Simulation summary

DFT (r2SCAN) run on alpha-gallium oxide (R-3c, no. 167), Rh-for-Ga substitution (Rh_Ga) finished: Rh–O nearest-neighbour bond length for charge +3 = 1.89 angstrom, Rh off-site displacement, q = +3 = 0.14 angstrom, Rh–O nearest-neighbour bond length for charge +2 = 1.92 angstrom, Rh off-site displacement, q = +2 = 0.13 angstrom, Rh–O nearest-neighbour bond length for charge +1 = 1.97 angstrom, Rh off-site displacement, q = +1 = 0.12 angstrom
DFT (r2SCAN) run on trigonal lithium niobate, Rh-for-Nb substitution (Rh_Nb) (remark: this charge state isn't settled) finished: Rh–O nearest-neighbour bond length for charge +4 = 1.82 angstrom, Rh off-site displacement, q = +4 = 0.60 angstrom